Simulation summary

We ran RPBE ΔSCF on r²SCAN+rVV10 geometries on a surface Rh atom (bonded to 9 Rh, and to N of the adsorbate; 0.1 Å above the adsorbate-free surface's top heavy atom) beside intact adsorbed aniline on bare Rh(111) slab (adsorbed at an areal density of 1.01/nm²) (remark: its lab check passed, but had no case like this) and found that its BE(Rh 3d5/2) relative to the Fermi edge with single-line experimental calibration is 307.08 eV and its rhodium 3d5/2 core-electron binding energy shift (ΔCEBE) from the same level in the substrate is -0.14 eV.